Calculated properties

[GGA-PBEsol] FeCo10Ni (Pmm2, no. 25), under an applied pressure of 15 GPa: volume = 9.9 Å³/atom